First-principles data

Task: estimate the r²SCAN+SOC result for Mo₂WPt₆Cu₃ [Cmmm] (remark: doubtful: it includes the strain energy of another functional's geometry).
Answer: formation energy referenced to the P4/mmm phases of WPt₂Cu and MoPt₂Cu -0.982 meV/atom